Simulation summary

When Ni in R-3m is calculated with r2SCAN, the unit-cell edge length a is 2.456 Å and the c lattice constant is 18.18 Å.
We ran r2SCAN on TiSi2C3 (11-20) in P3m1 (4.7 Å thick film) and found that its mean distance to the closest neighbouring atom is 1.848 Å, its extent of the slab's atomic coordinates along the surface normal is 3.400 Å and its shortest interatomic contact is 1.786 Å.
When a (101) film of TaIr (about 11 Å thick ({210} on the underlying cubic axes), with Rh for the outermost Ir) is calculated with LDA, the calculated E_gap is 0.00 eV.
We ran BEEF-vdW on a neutral Al vacancy (site 2 of 2) in UNi2Al3 in Cmmm (36-atom cell, from the pure elements) (remark: doubtful: it includes the strain energy of another functional's geometry) and found that its ΔE_f is 2.32 eV.